DFT results

Sr-åkermanite (distrontium magnesium disilicate) (space group P$\bar{4}$2$_{1}$m, no. 113) by r2SCAN, quasi-harmonic to first order -> mean linear thermal expansion at 300 K by r2SCAN 9.0 10⁻⁶/K, mean linear thermal expansion from 300 to 1000 K by r2SCAN 10.4 10⁻⁶/K, mean Grüneisen parameter at 300 K by r2SCAN 1.19, thermal pressure coefficient at 300 K by r2SCAN 2.49 MPa/K
SnKCsClF$_{3}$ (space group C2/m, no. 12) by HSE06 -> calculated band gap 5.0 eV